We ran transition-state theory on ωB97M-V//r²SCAN+rVV10 on the reaction O-[C6H12BO2]* + HfCl4 → O-HfCl3* + [C6H12BO2]Cl at a full inhibitor layer of pinacolborane (bound by HBpin + H* → BC6H12O2* + H2; 3.3 per nm²), less one molecule per cell, on amorphous HfO2 with 6.7 OH per 100 Å² of surface (A = 1.19 nm², P = 10 Pa) (remark: not checked against measurements; one patch of a glass that a learned potential made; with estimated vibrations) and found that its lg(r_net / s⁻¹) per site, competing pathways excluded, T = 150 °C is -4.0, its lg(r_net / s⁻¹) per site, competing pathways excluded, T = 250 °C is -3.1 and its lg(r_net / s⁻¹) per site, competing pathways excluded, T = 350 °C is -2.7. When the reaction O-H* + NiCp2 → O-Ni(C5H5)* + CpH (NiCp2 = bis(cyclopentadienyl)nickel) on methylated amorphous SiO2 with 2.8 Si-CH3/nm² and 1.4 OH/nm² (model of SiOCH) (1.45 nm² of surface per supercell) is calculated with HSE06-D3(BJ)//r²SCAN+rVV10 (remark: r2SCAN+rVV10 missed its lab check on barriers; one patch of a glass that a learned potential made; the slab may have a lower form), the Ea from the adsorbed state is 0.89 eV and the transition-state energy relative to the separated reactants is 0.19 eV. When the reaction MoCl5 → MoCl4* + Cl* at a full inhibitor layer of CF3C2H4SH (bound by CF3C2H4SH → C3H4SF3* + ½ H2; 5.6 per nm²), less one molecule per cell, on bare TiN(100) (1.78 nm² cell) is calculated with rev-vdW-DF2//r²SCAN+rVV10 (remark: not checked against measurements; its electronic state is in doubt), the Ea from the adsorbed state is 1.58 eV. We ran RPBE//r²SCAN+rVV10 on the reaction Ru(tmm)(CO)3 → C7H5O3Ru* + H* (by C-H scission, on the surface's metal atoms; Ru(tmm)(CO)3 = tricarbonyl(trimethylenemethane)ruthenium) on W(110), with half a layer of O in threefold hollows (2×1) (1.13 nm² cell) (remark: r2SCAN+rVV10 missed its lab check on barriers; a structure isn't fully relaxed; the saddle may be that of another motion) and found that its transition-state energy relative to the separated reactants is 1.75 eV.